Task: estimate the r2SCAN+rVV10 result for one Co adatom on the Al(111) surface biaxially compressed by 1.5% (remark: functionals disagree on its spin).
Answer: shortest adatom–Al bond length at the saddle point of the hop with the lowest activation energy 2.39 angstrom, Δz from the clean surface's topmost atom, at the saddle point of the hop with the lowest activation energy 1.69 angstrom and adatom spin moment magnitude (Hirshfeld) at the lowest-barrier hopping saddle point 1.92 μ_B